| formula | symmetry | case | theory | result |
|---|---|---|---|---|
| Cs2CaI4 | I4/mmm | - | HSE | calculated smallest direct band-gap energy Eg,dir 4.95 eV |
| GaAl3Sb4 | P-43m | Cd incorporated on the Al sublattice (Cd_Al) | r2SCAN+rVV10, against HSE06's band edges | acceptor ionisation energy (EA − EV) 0.10 eV; min(ET − EV, EC − ET) for the deepest defect level 0.10 eV |
| SrAs2S4 | P1 | - | r2SCAN+rVV10 | calculated Eg 1.54 eV |
| TiRhGe | Ima2 | - | r²SCAN | E_f -0.83 eV per atom |
| LiNbO3-type MgSnO3 | - | - | r2SCAN+rVV10 | E_f -2.38 eV per atom |
| Cd2P3Cl | C2/c | - | r2SCAN+rVV10 | volumetric mass density 4.41 g/cm3; energy relative to competing phases -9 meV per atom; cohesive energy (E_coh) 2.93 eV per atom |
| Cd3ZnTe4 | P-43m | - | HSE06 with spin-orbit coupling where it matters, averaged at 300 K, over all directions | HSE06 mean hole effective mass mh* 0.54 m_e |
| AgGa5Te8 | P-42m | - | r2SCAN+rVV10 | E_f -0.35 eV per atom |
| BaSrHfSnO6 | F-43m | - | G₀W₀@r2SCAN | calculated G₀W₀ quasiparticle band gap 6.51 eV |
| HgIn2O4 | Fd-3m | (100)-oriented surface | r2SCAN+rVV10 | semilocal EA 5.62 eV; semilocal ionization energy 6.28 eV |
| TmPd6Bi | P4/mmm | (001)-oriented surface | RPA, on RPBE's structures | H adsorption energy (RPA) -0.58 eV; ΔE_ads of CO at the RPA level -1.12 eV; E_ads(H) − E_ads(CO) (RPA) 0.54 eV |
| Hf5N4 | P-3m1 | treated as non-magnetic | r²SCAN | calculated Eg 0.00 eV |